DFT results

Compound & Space group & Theory & Formation energy per atom [eV per atom] \\
\hline
orthorhombic HfGe$_{6}$C$_{7}$ & Imm2 & PET-OMAD-S (machine-learned potential) & 0.35 \\